Computed values

α-cristobalite SiO2(101) slab terminated by 2.4 Me3SiO and 2.4 OH groups per nm² of surface, F atom (bonded to C of the surface) of reacted ClF3 (split into CH3Cl (with CH3 from the slab, with no bond to the surface), CH3F (with CH3 from the slab, with no bond to the surface) and 2 × F (on Si)), coverage 0.61 per nm² by r2SCAN ΔSCF on r2SCAN+rVV10 geometries (remark: its lab check passed, but had no case like this; one of several forms of this termination; other products may be lower) → core-level F 1s binding energy (from the vacuum level of the adsorbate-free surface, calibrated to one measured line) 691.59 eV
bare, unpassivated (110) NiAl, F atom (in F5W; bonded to W; one of 2 alike) of reacted WF6 (split into F5W (on Al and Ni) and F (on Al)), coverage 1.08 per nm² by r2SCAN ΔSCF on r2SCAN+rVV10 geometries (remark: its lab check passed, but had no case like this; other products may be lower) → core-level F 1s binding energy (from the Fermi level, calibrated to one measured line) 684.46 eV
amorphous Al2O3 bearing 7.2 fluorine atoms per square nanometer, F atom (bonded to Al of the surface) of intact adsorbed ClF3, coverage 0.90 per nm² by PBEsol ΔSCF on r2SCAN+rVV10 geometries (remark: its lab check passed, but had no case like this; one small patch, and a learned potential made the glass; the surface is metastable, as it has a lower form; partly dissociated, with a bond stretched by over 18%; a bond of the surface opens) → core-level F 1s binding energy (from the vacuum level of the adsorbate-free surface, calibrated to one measured line) 691.96 eV
bare (001) surface of monoclinic HfO2, F atom (bonded to Hf of the surface; accepting an H bond from O) of reacted HF (split into F (on Hf) and H (on O)), coverage 0.95 per nm² by r2SCAN ΔSCF on r2SCAN+rVV10 geometries (remark: its lab check passed, but had no case like this; the surface is metastable, as it has a lower form; other products may be lower) → core-level F 1s binding energy (from the vacuum level of the adsorbate-free surface, calibrated to one measured line) 690.49 eV
Ru(0001) surface with a monolayer of hydrogen adsorbed at fcc hollow sites, F atom (in CHF3, which has no bond to the surface; bonded to C; one of 3 alike) of reacted CF3 (turned into CHF3 (with H from the slab, with no bond to the surface)), coverage 0.99 per nm² by PBEsol ΔSCF on r2SCAN+rVV10 geometries (remark: its lab check passed, but had no case like this; other products may be lower) → core-level F 1s binding energy (from the Fermi level, calibrated to one measured line) 687.52 eV
clean Si(100)-p(2×2) with buckled dimers, F atom (bonded to Ta; F-Ta 1.88 Å; one of 3 alike) of intact adsorbed TaF5, coverage 0.85 per nm² by r2SCAN ΔSCF on r2SCAN+rVV10 geometries (remark: its lab check passed, but had no case like this; partly dissociated, with a bond stretched by over 18%; less sure, as electrons probably drifted into a level that the hole pulls down) → core-level F 1s binding energy (from the vacuum level of the adsorbate-free surface, calibrated to one measured line) 690.57 eV
clean C54-TiSi2(001) slab, F atom (bonded to C, and to Ti of the surface; F-C 1.33 Å, F-surface Ti 2.41 Å) of intact adsorbed hexafluorobutadiene, coverage 0.64 per nm² by PBEsol ΔSCF on r2SCAN+rVV10 geometries (remark: its lab check passed, but had no case like this; the thin slab distorts; the surface is metastable, as it has a lower form; at best metastable, as a reacted form is lower) → core-level F 1s binding energy (from the Fermi level, calibrated to one measured line) 689.01 eV
bare TiN(100), F atom (bonded to Mo; 3.9 Å above the adsorbate-free surface's top heavy atom) of intact adsorbed MoF6, coverage 0.86 per nm² by RPBE ΔSCF on r2SCAN+rVV10 geometries (remark: its lab check passed, but had no case like this) → core-level F 1s binding energy (from the Fermi level, calibrated to one measured line) 682.87 eV
amorphous InGaZnO4 with 6.9 OH per nm², F atom (bonded to Ga of the surface; accepting an H bond from O) of reacted NF3 (split into FNO (with O from the slab, with no bond to the surface), F (on Ga and Zn) and F (on Ga)), coverage 0.86 per nm² by r2SCAN ΔSCF on r2SCAN+rVV10 geometries (remark: its lab check passed, but had no case like this; one small patch, and a learned potential made the glass; the surface is metastable, as it has a lower form; other products may be lower) → core-level F 1s binding energy (from the vacuum level of the adsorbate-free surface, calibrated to one measured line) 689.18 eV
amorphous Si3N4 with areal densities of 4.3 × 10¹⁴ NH2/cm² and 4.3 × 10¹⁴ NH/cm², F atom (in F5Mo; bonded to Mo; F-Mo 1.88 Å; one of 4 alike) of reacted MoF6 (split into F5Mo (on N) and F (on Si)), coverage 0.86 per nm² by HSE06 ΔSCF on r2SCAN+rVV10 geometries (remark: its lab check passed, but had no case like this; one small patch, and a learned potential made the glass; the surface is metastable, as it has a lower form; other products may be lower) → core-level F 1s binding energy (from the vacuum level of the adsorbate-free surface, calibrated to one measured line) 688.76 eV
bare, unpassivated (10-10) AlN, F atom (in F4W; bonded to W, and to Al of the surface; one of 2 alike) of reacted WF6 (split into F4W (on Al and N) and 2 × F (on Al)), coverage 1.08 per nm² by PBEsol ΔSCF on r2SCAN+rVV10 geometries (remark: its lab check passed, but had no case like this; other products may be lower) → core-level F 1s binding energy (from the vacuum level of the adsorbate-free surface, calibrated to one measured line) 690.62 eV
SiO2-covered Si(001) (model #3), added F atom (bonded to 1 Si at 1.58 Å; 4.1 Å into the amorphous SiO2 from the interface) at a Si dangling bond (backed by three O) with added F (charge 0; 3.9 Å into the amorphous SiO2 from the interface) in a stack by HSE06 ΔSCF (remark: atoms' shifts narrowly missed their lab check; one small model of the interface) → core-level F 1s binding energy (from the valence band maximum of Si, calibrated to one measured line) 686.39 eV